First-principles data

| Formula | Case | Theory | Remark | Result |
|---|---|---|---|---|
| tetragonal rutile stannic oxide | H–Ga complex (H_i–Ga_Sn), charge +1, spin 1/2, about C1 symmetry, nucleus: Ga with 6 O at 1.88 to 2.25 Å, part of the defect, 2.25 Å from the atom with the most spin | HSE06 hybrid DFT | - | ⁶⁹Ga quadrupole coupling constant 21.1 MHz; quadrupolar asymmetry parameter η_Q 0.55; ∫(ρ↑ − ρ↓) dV over the atom's Voronoi cell -0.005 electrons; site-projected net spin of s character (PAW sphere) -0.001 electrons; p-orbital spin population in the atom's PAW sphere -0.003 electrons; atomic d spin population ρ_d (PAW sphere) -0.001 electrons |
| decomposition of adsorbed Rh(CH2CHCH2)3 to adsorbed Rh(CH2CHCH2)2 and adsorbed CH2CHCH2 on Rh(111) with 10.2 preadsorbed O atoms per nm² | A = 1.57 nm² | harmonic transition-state theory on rev-vdW-DF2 | this method missed its lab check on clean surfaces' barriers; an adsorbed state may be short-lived; the path may rise further; only an estimate, as no saddle converged; may be too fast, as any rise to the separated fragments isn't counted | log10 of the rate constant of the forward reaction in s⁻¹ at 200 °C 10.3; log10 of the rate constant of the forward reaction in s⁻¹ at 300 °C 10.7; log10 of the rate constant of the forward reaction in s⁻¹ at 400 °C 11.0 |
| clean TiN(100) surface | ordered monolayer of the alcohol C12H26O (R-OH → RO* + ½ H2, R = dodecyl), coverage 3.74 molecules nm⁻², 1 per surface cell | optB88-vdW on rev-vdW-DF2 geometries | not checked against measurements | monolayer formation energy per molecule from the uncoated substrate and the vapor (negative values favorable) -2.77 eV |
| amorphous oxide with a metal composition of In:Ga:Zn = 2:1:3 | O atom (bonded to 2 In and 1 Zn; 3.30 Å from the defect) at an O vacancy (charge +2; the missing O was bonded to 2 In and 2 Zn; nearest metals In at 2.4 Å, In at 2.4 Å, Zn at 2.6 Å, Zn at 3.4 Å and Zn at 3.5 Å) | LAK on r2SCAN geometries | such values missed their lab check; a learned potential made the glass | ¹⁷O QCC (C_Q) 5.15 MHz |